Simulation summary

[r²SCAN] MgRuAl4 (space group Pmma): mean Mg Bader volume = 6.4 Å³, mean Ru Bader volume = 34.2 Å³, mean Al Bader volume = 14.3 Å³
[HSE] C5H9Cl5MoNO2 (space group P21): calculated lowest direct bandgap = 3.40 eV